{"compound": "indium tellurate", "space_group": "No. 150", "method": "DFT-r2SCAN", "remark": "without LO-TO splitting", "highest Γ-point phonon frequency [cm⁻¹]": 769}
{"compound": "CaBe2Ge2-type YIr2Si2", "method": "DFT-r2SCAN", "remark": "without LO-TO splitting", "highest Γ-point phonon frequency [cm⁻¹]": 463}
{"compound": "lithium dysprosium tetraphosphate", "space_group": "No. 15", "method": "DFT-r2SCAN", "remark": "without LO-TO splitting", "highest Γ-point phonon frequency [cm⁻¹]": 1325}
{"compound": "CuV3O8", "space_group": "P-1", "method": "PBEsol+U", "remark": "without LO-TO splitting", "highest Γ-point phonon frequency [cm⁻¹]": 929}